Simulation summary

When Hf2S(10-10) surface (space group No. 194) (11.7-Å-thick slab) is calculated with DFT (PBE), the average nearest-neighbor distance is 2.587 Å, the separation of the film's two opposite outermost atomic planes is 10.51 Å and the min. internuclear distance is 2.526 Å.

We ran DFT (PBE) on tin replacing bismuth (SnBi) in ScBi2AlO6 (space group No. 148) (1-in-8 replacement) (remark: doubtful: it includes the strain energy of another functional's geometry) and found that its substitutional energy is 0.69 eV.

When FeSb2(010) surface (space group No. 58) (9.6-Å-thick slab) is calculated with DFT (PBEsol) (remark: doubtful), the density of electronic states g(E) within roughly 0.2 eV on either side of the Fermi level is 0.821 states/eV per atom.

When CaF2 (Fm-3m) is measured, the static permittivity is 6.47. We ran DFT (PBE) on CaF2 (space group No. 225) and found that its εs is 8.7.

When ordered Cd0.5Zn0.5S(11-20) surface (space group No. 160) (3.9-Å-thick slab) is calculated with HSE06@PBE, the electron affinity χ is 3.36 eV.

When a neutral S-on-Se antisite (site 3 of 3) in In3GaSe3S (space group P3m1) (32-atom cell) is calculated with PBE+D3(BJ), the calculated largest spacing between adjacent energy levels near the Fermi level is 0.494 eV and the calculated HOMO-LUMO energy gap ΔEHL is 0.494 eV.

We ran SevenNet-l3i5 (machine-learned potential) on the (100) surface of Pb4SnSe5 (space group I4/mmm) (8.6 Å film) and found that its surface energy is 0.21 J m-2.

We ran DFT (PBE) on the (010) surface of Ge2NPO (space group Cc) (12.4 Å film) and found that its E_vac − E_VBM is 5.64 eV.

We ran vdW-DF-C09 on Ag substituting for Cd in CdMg3O4 (space group Amm2) (1 in 4) (remark: doubtful: it includes the strain energy of another functional's geometry) and found that its substitutional energy is 3.01 eV.

We ran WC on phosphorus replacing silicon (PSi) (site 3 of 4) in ordered Sn0.125Si0.875 (space group No. 115) (1-in-28 replacement) (remark: doubtful) and found that its M_tot per cell is 0.001 μ_B and its largest single-site spin moment (m_max) is 0.000 μ_B.

When the neutral selenium vacancy (VSe) in Cd3S2Se (space group No. 157) (36-atom host supercell) is calculated with PW91, the calculated largest spacing between adjacent energy levels near the Fermi level is 1.508 eV and the calculated HOMO-LUMO energy gap ΔEHL is 1.508 eV.

When WSTe (space group No. 6) is calculated with optB88-vdW, the density of electronic states g(E) within roughly 0.4 eV on either side of the Fermi level is 0.299 states/eV per atom.